Calculated properties

| crystal | space group | method | energy above hull [meV/atom] | cohesive energy [eV/atom] | density [g/cm³] | formation energy with spin-orbit coupling [eV/atom] |
|---|---|---|---|---|---|---|
| Bi2Ba3F12 | P1, #1 | DFT-r2SCAN | 68 | 4.67 | 6.03 | -3.355 |